| Compound | System | Method | Remark | Trap energy above the monoclinic HfO₂ valence band, +2/+1 transition [eV] | Trap energy above the monoclinic HfO₂ valence band, +1/0 transition [eV] | Trap energy above the monoclinic HfO₂ valence band, 0/-1 transition [eV] |
|---|---|---|---|---|---|---|
| a regular Si atom (as a self-trapping site) near the interface of monoclinic HfO2(001) on amorphous SiO2 | 0.6 Å into the amorphous SiO2 from interface 1, at a site bonded to 4 O | HISS | one site in one model; a metastable level in HSE06; the carrier is trapped on other atoms nearby; the same calculation in HSE06 missed its lab check | 1.89 | 1.38 | 6.42 |